Computed values

Crystal & System & Theory & Remark & Intensity-weighted mean harmonic frequency [cm^-1] \\
\hline
alpha-cristobalite SiO2 (101) surface carrying 4.9 × 10¹⁴ single silanols/cm² & band of the bend of CH bonded to two C and Ru (mixed with the skeletal bend at CH bonded to two C and Ru; the 6th highest in wavenumber of 6 such; 5 modes per cell) at the reacting site after the step O-H* + RuCpEt(CO)2 → O-Ru(C5H5)(CO)2* + C2H6, cell area 1.6 nm² & PBEsol & such values missed their lab check in r2SCAN+rVV10; the product may have lower forms & 817 \\